When KSmSe<sub>2</sub> in R-3m is calculated with HISS, the calculated energy band gap is 0.00 eV.
We ran r2SCAN on Sm<sub>6</sub>IrO<sub>12</sub> in R-3 (remark: doubtful: the cell isn't fully relaxed) and found that its formation energy is -2.97 eV per atom.
We ran HSE03+SOC on ordered CaHf<sub>0.5</sub>Zr<sub>0.5</sub>Sb<sub>0.5</sub>P<sub>1.5</sub> in Pm (+1% isotropic strain within the (001) plane) and found that its DOS within ~0.2 eV of E<sub>F</sub> is 0.117 states/eV per atom, its ΔE vs. the undeformed cell is 1.977 meV per atom and its mean in-plane normal stress in the tension-positive convention is 1.387 GPa.
We ran MS2 on LiHfIrGe in F-43m and found that its V/N is 14.8 A^3/atom.